First-principles data

## a-HfO$_{2}$ with 6.7 F/nm², reaction F* + HfCp(NMe2)3 → NMe2* + Hf(C5H5)F(NMe2)2 (HfCp(NMe2)3 = (cyclopentadienyl)tris(dimethylamido)hafnium), 1.19 nm² surface unit cell, gas-phase pressure of 10 Pa
transition-state theory on r²SCAN+rVV10 results
remark: this method missed its lab check on sticking probabilities; one patch of a glass that a learned potential made; the saddle may be that of another motion; the slab has a lower form
log10 of the site-normalized net reaction rate in s⁻¹ at 150 °C, with competing channels neglected: -0.8
log10 of the site-normalized net reaction rate in s⁻¹ at 250 °C, with competing channels neglected: 3.5
log10 of the site-normalized net reaction rate in s⁻¹ at 350 °C, with competing channels neglected: 4.0
log10 of the site-normalized net reaction rate in s⁻¹ at 450 °C, with competing channels neglected: 3.6

## bare Ru(0001) surface, reaction [C3H4F3S]* + HfCl4 → Cl* + [C3H4F3S]HfCl3 at a full inhibitor layer of CF3C2H4SH (bound by CF3C2H4SH → C3H4SF3* + ½ H2; 5.7 per nm²), simulation cell cross-section 1.57 nm²
optB88-vdW//r²SCAN+rVV10 results
remark: not checked against measurements; an inhibitor lifts off the surface, over an unknown barrier; from a constrained structure, not a true saddle; includes a rearrangement of the surface; the top may be a constrained point on the way into the layer
transition-state energy relative to the separated reactants: 2.01 eV